Calculated properties

Formula & Symmetry & System & Method & Computed electronic band gap [eV] \\
\hline
scandium aluminum nitride ScAlN2 & P4/nmm & (101) facet, thickness t = 11.5 Å & HSE06 hybrid DFT & 0.81 \\